Simulation summary

RuTa$_{2}$ in Cmcm, neutral vacancy on the Ta sublattice (next to 4 Ru and 10 Ta), 36-atom cell by r2SCAN+SOC => density of states within about 0.4 eV of the Fermi level 0.692 states/eV per atom
IrRu$_{4}$ in P$\bar{6}$m2, Co at the Ru position (site 4 of 5), 12.5% Co by r2SCAN meta-GGA => density of states within about 0.4 eV of the Fermi level 0.860 states/eV per atom, spin polarisation near the Fermi level -1.88 %, net spin moment of the cell 1.659 μB, largest spin moment on one atom 1.759 μB